r2SCAN run on BiCuF6 (space group P21/c) finished: volumetric mass density = 5.28 g/cc
a study of an altermagnet's splitting in HSE06 (with r2SCAN+U's k-mesh correction) run on CaMnF5 (space group C2/c) finished: mean altermagnetic spin-splitting energy calculated with the HSE06 hybrid functional = 0.005 eV
r2SCAN run on Gd2S3-type Y2O3 finished: volumetric mass density = 5.86 g/cc, formation energy with respect to competing phases = 101 meV/atom, cohesion energy = 7.12 eV per atom; vs expt.: Y2O3 (Ia-3): cohesive energy 7.257 eV per atom (heats of formation); Y2O3 (cubic, Ia-3): density 5 g/cm³ (theoretical density, X-ray and pycnometer)
r2SCAN run on NaOsO3 (space group Pnma) finished: enthalpy of formation = -1.44 eV per atom
r2SCAN+rVV10 run on Ba2Lu2S5 (space group Cmcm) finished: volumetric mass density = 5.50 g/cc, formation energy with respect to competing phases = 86 meV/atom, cohesion energy = 5.59 eV per atom
r2SCAN+rVV10 run on CsAlF4 (space group P-62m) finished: enthalpy of formation = -3.70 eV per atom
PBE run on Nb6Ni7Ga6 (space group P-4m2) finished: V/N = 15.4 Å3/atom
r2SCAN+U run on Cd2Ni3F12 (space group R-3) (remark: the magnetic order is undecided) finished: largest local moment = 1.75 Bohr magnetons, saturation magnetic polarisation Js = 0.22 T, energy of the lowest non-ferromagnetic order relative to the ferromagnetic state = 0.0 meV per magnetic atom
HSE06 run on Ag2HgO2 (space group C2/c) finished: net magnetization = 0.00 μB per atom
HSE06 run on TlFeO2 (space group I-42d) finished: calculated Eg = 3.22 eV
r2SCAN run on CsK2CoO2 (space group I4/mmm) finished: volumetric mass density = 3.72 g/cc, formation energy with respect to competing phases = -24 meV/atom, cohesion energy = 3.35 eV per atom
PBE run on MnFe3B4 (space group Pmc21) finished: enthalpy of formation = -0.41 eV per atom